First-principles data

RPBE + dilute-defect thermodynamics run on Al3Ti (titanium trialuminide) (I4/mmm, tetragonal), native Ti interstitial, near-⟨001⟩ Ti-Al split interstitial on the Al site, D0_22 phase (remark: not checked against measurements) finished: Arrhenius formation energy at 300 °C at exact stoichiometry = 4.37 eV, Arrhenius formation energy at 300 °C in Al-rich material (0.2 at.% excess Al) = 5.28 eV, Arrhenius formation energy at 300 °C in Ti-rich material (0.2 at.% excess Ti) = 3.44 eV
RPBE + dilute-defect thermodynamics run on VSi2 (vanadium disilicide) (P6222, hexagonal), Si monovacancy (remark: the same calculation in r2SCAN missed its lab check on diffusion in compounds) finished: Arrhenius formation energy at 300 °C at exact stoichiometry = 1.92 eV, Arrhenius formation energy at 300 °C in Si-rich material (0.2 at.% excess Si) = 2.88 eV, Arrhenius formation energy at 300 °C in V-rich material (0.2 at.% excess V) = 1.28 eV
RPBE + dilute-defect thermodynamics run on AuAl (P21/m), interstitial Au, Au-Al dumbbell on Al's site, lowest such form found, cell with β = 92° (remark: not checked against measurements) finished: Arrhenius formation energy at 300 °C at exact stoichiometry = 1.72 eV, Arrhenius formation energy at 300 °C in Al-rich material (0.2 at.% excess Al) = 2.07 eV, Arrhenius formation energy at 300 °C in Au-rich material (0.2 at.% excess Au) = 1.16 eV
PBEsol + dilute-defect thermodynamics run on RuSi (ruthenium monosilicide) (Pm-3m, cubic), native Si interstitial, Si-Si split interstitial at an Si site, axis close to ⟨02-1⟩ (remark: not checked against measurements) finished: Arrhenius formation energy at 300 °C at exact stoichiometry = 6.66 eV, Arrhenius formation energy at 300 °C in Ru-rich material (0.2 at.% excess Ru) = 7.51 eV, Arrhenius formation energy at 300 °C in Si-rich material (0.2 at.% excess Si) = 5.82 eV
PBEsol + dilute-defect thermodynamics run on ZrAl (Cmcm, orthorhombic), Al monovacancy (remark: the same calculation in r2SCAN missed its lab check on diffusion in compounds) finished: Arrhenius formation energy at 300 °C at exact stoichiometry = 2.18 eV, Arrhenius formation energy at 300 °C in Al-rich material (0.2 at.% excess Al) = 2.76 eV, Arrhenius formation energy at 300 °C in Zr-rich material (0.2 at.% excess Zr) = 1.60 eV
RPBE + dilute-defect thermodynamics run on Al3Y (P63/mmc, hexagonal), Y_Al–Al_i complex, lowest-energy structure identified (remark: not checked against measurements) finished: Arrhenius formation energy at 300 °C at exact stoichiometry = 4.96 eV, Arrhenius formation energy at 300 °C in Al-rich material (0.2 at.% excess Al) = 6.04 eV, Arrhenius formation energy at 300 °C in Y-rich material (0.2 at.% excess Y) = 3.02 eV
r2SCAN + dilute-defect thermodynamics run on Ni5Al3 (Cmmm, orthorhombic), Al on the Ni site, D_2h site of multiplicity 2, lattice parameter a smaller than b (remark: not checked against measurements) finished: Arrhenius formation energy at 300 °C at exact stoichiometry = 0.43 eV, Arrhenius formation energy at 300 °C in Al-rich material (0.2 at.% excess Al) = 0.00 eV, Arrhenius formation energy at 300 °C in Ni-rich material (0.2 at.% excess Ni) = 0.86 eV
PBEsol + dilute-defect thermodynamics run on Pd2Al3 (P-3m1, trigonal), Al monovacancy, mult. 2, site sym. 3m. (remark: the same calculation in r2SCAN missed its lab check on diffusion in compounds) finished: Arrhenius formation energy at 300 °C at exact stoichiometry = 2.41 eV, Arrhenius formation energy at 300 °C in Al-rich material (0.2 at.% excess Al) = 2.66 eV, Arrhenius formation energy at 300 °C in Pd-rich material (0.2 at.% excess Pd) = 2.10 eV
r2SCAN + dilute-defect thermodynamics run on Zr4Al3 (P6/mmm, hexagonal), Al monovacancy (remark: this method missed its lab check on diffusion in compounds; uses lower magnetic states in which it wasn't relaxed) finished: Arrhenius formation energy at 300 °C at exact stoichiometry = 2.11 eV, Arrhenius formation energy at 300 °C in Al-rich material (0.2 at.% excess Al) = 3.02 eV, Arrhenius formation energy at 300 °C in Zr-rich material (0.2 at.% excess Zr) = 1.20 eV
PBEsol + dilute-defect thermodynamics run on Al2La (Fd-3m, cubic), La monovacancy (remark: the same calculation in r2SCAN missed its lab check on diffusion in compounds) finished: Arrhenius formation energy at 300 °C at exact stoichiometry = 1.47 eV, Arrhenius formation energy at 300 °C in Al-rich material (0.2 at.% excess Al) = 0.48 eV, Arrhenius formation energy at 300 °C in La-rich material (0.2 at.% excess La) = 2.77 eV
RPBE + dilute-defect thermodynamics run on Mo5Si3 (I4/mcm), Mo vacancy, site of multiplicity 16 and symmetry m.. (remark: the same calculation in r2SCAN missed its lab check on diffusion in compounds) finished: Arrhenius formation energy at 300 °C at exact stoichiometry = 1.76 eV, Arrhenius formation energy at 300 °C in Mo-rich material (0.2 at.% excess Mo) = 2.14 eV, Arrhenius formation energy at 300 °C in Si-rich material (0.2 at.% excess Si) = 1.16 eV
r2SCAN + dilute-defect thermodynamics run on Zr2Si (dizirconium silicide) (I4/mcm, tetragonal), Zr monovacancy (remark: this method missed its lab check on diffusion in compounds; uses lower magnetic states in which it wasn't relaxed) finished: Arrhenius formation energy at 300 °C at exact stoichiometry = 3.82 eV, Arrhenius formation energy at 300 °C in Si-rich material (0.2 at.% excess Si) = 2.98 eV, Arrhenius formation energy at 300 °C in Zr-rich material (0.2 at.% excess Zr) = 4.98 eV